First-principles data

Crystal & Symmetry & System & Functional & Result \\
\hline
Ir2Y5 & C2/c, No. 15 & neutral missing Y atom (v_Y), 8f site at (0.09, 0.38, 0.92), Y-rich conditions & DFT (r2SCAN) & ΔE_f 2.32 eV \\
Ag2AlBS4 & I-4 & Al vacancy, in the growth that favours it most & r²SCAN with HSE06 band edges & defect formation energy of the +2 charge state for E_F at the valence band edge 1.24 eV; defect formation energy of the +1 charge state for E_F at the valence band edge 0.97 eV; defect formation energy of the 0 charge state for E_F at the valence band edge 1.86 eV; defect formation energy of the -1 charge state for E_F at the valence band edge 3.07 eV; defect formation energy of the -2 charge state for E_F at the valence band edge 4.27 eV; defect formation energy of the -3 charge state for E_F at the valence band edge 6.07 eV \\